compound, space group, method, remark, B_0 [GPa]
calcium magnesium oxide Ca2MgO3, "P-3m1, #164", N12, -, 128
ZnMgTlBO3Br2, "R3, #146", PBE0, -, 35
PtTi3S4Se2Te2, "P1, #1", PET-OMat-S+D3(BJ) (machine-learned potential), -, 40
thortveitite-type cadmium pyrovanadate, -, PET-OMAD-S (machine-learned potential), -, 91
B4NP2As, "Pm, #6", PBEsol, -, 184
Hf-Zr-Al compound Hf2Zr2Al3, "P6/mmm, #191", HSE06, -, 115
titanium tin sulfide TiSn2S6, "C2/m, #12", HSE06+D3(BJ), -, 44
Hf-Au-Al compound HfAu2Al, "P63/mmc, #194", PBEsol, -, 158
strontium nickel copper phosphide Sr2NiCuP2, "P-6m2, #187", HSE06, -, 75
Ga3TlTe4S4, "P1, #1", PET-OMat-S (machine-learned potential), -, 15
Mn-Mo-Co compound MnMo3Co4, "I4/mmm, #139", PBEsol, -, 268
magnesium hafnium oxide MgHf2O5, "Cmcm, #63", PBEsol, -, 156
pyrite-type SiAs2, Pa-3, PET-OMAD-S (machine-learned potential), -, 86
Zr2VN3, Immm, PBEsol, -, 255
ordered Cd0.5Hg0.5S0.25Se0.75, "Pm, #6", PET-MAD-S 1.6 (machine-learned potential), -, 49
ordered Mg2.5Cd0.5Zn2Sn, "I4/mmm, #139", PET-OMAD-S (machine-learned potential), -, 52
yttrium indium carbide Y2InC, "R-3m, #166", SevenNet-l3i5 (machine-learned potential), -, 77
Cu3Al2NiO6, C2/m, PBEsol, doubtful: it relaxed to a cell whose proportions differ from the given one's by over 8%, 180
Pd-Ag-Al compound PdAgAl2, "P4/mmm, #123", PBEsol, -, 135
InAgCsFrCl6, "F-43m, #216", PBEsol, -, 32
ordered Ga0.75Al0.25P0.75Sb0.25, "Amm2, #38", GFN1-xTB (tight binding), -, 66
LuScAu2O6, P2/m, PBEsol, -, 149
Ca4As2HBr, "R-3m, #166", PBEsol, -, 32
TaNb2P5, Cmc21, PET-OMat-S (machine-learned potential), -, 61